GW (G0W0 from r2SCAN) gives a free-standing 2D crystal of magnesium telluride in R-3m, #166 (1 layer) a calculated energy band gap of 5.0 eV. Measurements on bulk MgTe (phase not stated) find a band gap of 3.49 eV. HSE06 predicts that a neutral N antisite on the Ga site (N_Ga) in CuGaNSr in P4/nmm, #129 (32-atom cell, from the pure elements) (remark: doubtful: it includes the strain energy of another functional's geometry) has a defect formation energy of 1.9 eV. WC predicts that the (001) facet of rock-salt potassium bromide in Fm-3m, #225 (13.1 Å film) has a surface formation energy of 0.1 J/m2. HSEsol gives O8P2W in P-3m1, #164 an electron effective mass of 0.67 m_e.